Computed values

According to r2SCAN meta-GGA, Ca5ScS6 (No. 164) has a net spin moment of 0.00 μ_B/atom. According to r²SCAN+U, Ba3FeW2O12 (No. 15) has a net spin moment of 0.00 μ_B/atom. According to r2SCAN meta-GGA, Ca2As2O7 (No. 14) has a net spin moment of 0.00 μ_B/atom. According to r2SCAN meta-GGA, ordered Mg0.75Zn0.25O (No. 123) has a net spin moment of 0.00 μ_B/atom. According to r2SCAN meta-GGA, Fe2Ni3Al (No. 123) has a net spin moment of 0.00 μ_B/atom. At the r2SCAN meta-GGA level, Pd7B4 (No. 15) shows a net spin moment of 0.00 μ_B/atom. At the r2SCAN meta-GGA level, Zr2TaPbC2 (No. 194) shows a net spin moment of 0.00 μ_B/atom. According to r2SCAN meta-GGA, BaCu (No. 194) has a net spin moment of 0.00 μ_B/atom. According to r2SCAN meta-GGA, Hf2Cd3In2Sn (No. 47) has a net spin moment of 0.00 μ_B/atom. According to r²SCAN+rVV10, Pt2InGaAl (No. 156) has a net spin moment of 0.00 μ_B/atom. According to r²SCAN+U, BaLa2NiO5 (No. 71) has a net spin moment of 0.00 μ_B/atom. At the HSE06 hybrid DFT level, Ba2SrSiO5 (I4/mcm) shows a net spin moment of 0.00 μ_B/atom. According to r²SCAN+rVV10, IrSbS (Pmn21) has a net spin moment of 0.00 μ_B/atom. At the r²SCAN+D3 level, Nb2Sb3S4 (No. 11) shows a net spin moment of 0.00 μ_B/atom. According to r²SCAN+U, Be2NiMnAl2O8 (No. 14) (remark: the magnetic order is undecided) has a net spin moment of 0.07 μ_B/atom. At the r²SCANh level, KBa15Sr7GdAs16 (No. 1) shows a net spin moment of 0.17 μ_B/atom.